Computed values

Compound; Case; Theory; Remark; Result
SiO2-covered Si(001) (model #3); "Si atom (bonded to 3 O at 1.63 to 1.64 Å and 1 Si at 2.32 Å; bonded to the added O; 0.3 Å into the Si from the interface) at a regular Si-Si bond with added O (charge 0; 1.5 Å into the Si from the interface) in a stack"; r²SCAN ΔSCF on HSE06 geometries; "atoms' shifts narrowly missed their lab check; one small model of the interface; the frozen core made Si's shifts 12% too large in test molecules"; core-level Si 2p binding-energy shift (relative to the same atom without the defect) 1.01 eV
SiO2 on 4H-SiC(11-20); "added Si atom (bonded to 1 C at 1.98 Å and 3 Si at 2.18 to 2.32 Å; 2.0 Å into the 4H-SiC from the interface) at Si on C's site (charge 0; 2.0 Å into the 4H-SiC from the interface) in a stack"; r²SCAN ΔSCF on HSE06 geometries; "atoms' shifts narrowly missed their lab check; one small model of the interface; the frozen core made Si's shifts 12% too large in test molecules"; core-level Si 2p binding-energy shift (relative to the mean line inside the 4H-SiC without the defect) -1.80 eV
SiO2/GaN(1-100) stack; "Si atom (bonded to 3 O at 1.58 to 1.71 Å and 1 N at 1.82 Å; 2.7 Å from the defect's centre; 0.9 Å into the amorphous SiO2 from the interface) at an O vacancy (charge +2; 1.4 Å into the amorphous SiO2 from the interface) in a stack"; PBEsol ΔSCF on HSE06 geometries; "atoms' shifts narrowly missed their lab check; one small model of the interface; the frozen core made Si's shifts 12% too large in test molecules"; "core-level Si 2p binding-energy shift (relative to the mean line inside the amorphous SiO2 without the defect) 0.37 eV; initial-state part of the Si 2p shift (relative to the mean line inside the amorphous SiO2 without the defect) 1.01 eV; final-state (screening) part of the Si 2p shift (relative to the mean line inside the amorphous SiO2 without the defect) -0.64 eV"